Computed values

* HfK4Sb2F14 [P-1]: DFT (r2SCAN) 3p-projected electron count per K site in the occupied bands 6.0, DOS-weighted average of E − E_VBM over occupied K 3p states -10.70 eV, 5d-projected electron count per Hf site in the occupied bands 1.5, DOS-weighted average of E − E_VBM over occupied Hf 5d states -3.95 eV, 5s-projected electron count per Sb site in the occupied bands 1.6, DOS-weighted average of E − E_VBM over occupied Sb 5s states -4.92 eV
* Na4BiNp3S8 [R-3m]: DFT (r2SCAN) electron effective mass m* 0.84 m₀
* TlAgSrF6 [P42nm]: DFT (r2SCAN) electron effective mass m* 0.65 m₀
* Cs3VO8C [Cm]: r2SCAN shifted to the HSE06 gap n(0) 1.69, electronic dielectric constant 2.85, real refractive index (589 nm) 1.72, birefringence in the long-wavelength limit 0.029, Δn(589 nm) 0.033, ν_d 37
* VInSe2 [Cm]: r2SCAN+rVV10 5s-projected electron count per In site in the occupied bands 1.6, DOS-weighted average of E − E_VBM over occupied In 5s states -4.01 eV, 5p-projected electron count per In site in the occupied bands 1.3, 3d-projected electron count per V site in the occupied bands 3.7, DOS-weighted average of E − E_VBM over occupied V 3d states -1.88 eV, 4p-projected electron count per Se site in the occupied bands 4.6
* CoTaB [P21/m]: DFT (r2SCAN) Bader partial charge averaged over Ta sites 1.46 e, Bader partial charge averaged over Co sites -0.31 e, Bader partial charge averaged over B sites -1.15 e
* Fe3V2Ge [P63/mmc]: DFT (r2SCAN) mean V Bader volume 11.6 Å3, mean Fe Bader volume 12.8 Å3, mean Ge Bader volume 16.1 Å3
* PdCo [Cmmm]: DFT (r2SCAN) imaginary part of the interband dielectric function at 0.5 eV 42, imaginary part of the interband dielectric function at 0.75 eV 36, imaginary part of the interband dielectric function at 1 eV 35, imaginary part of the interband dielectric function at 1.25 eV 35, imaginary part of the interband dielectric function at 1.5 eV 26, imaginary part of the interband dielectric function at 2 eV 23
* La2Mg4NiIr [Amm2]: DFT (r2SCAN) D(E_F) 0.63 per eV per atom
* Pd6YCa [P4/mmm]: DFT (r2SCAN) volume per atom 17 Å^3/atom
* C28H32Br2CuN8O2 [P-1]: r2SCAN+rVV10 electron DOS effective mass 13 m₀, effective density of states at the conduction band edge at 300 K 1.1e+21 cm^-3, energy difference from the first conduction band to the next with the same spin 1.75 eV, E_CBM(opposite spin) − E_CBM 1.75 eV, m*_DOS,h 18 m₀, 300 K effective density of valence-band states N_V 1.9e+21 cm^-3
* Na5UO5 [C2/m]: r2SCAN+U shifted to the HSE06 gap refractive index along the b axis at 589 nm 1.75, RI at 589 nm (vibration direction 6° from a) 1.78, principal refractive index at 589 nm (axis nearly normal to the ab plane) 1.80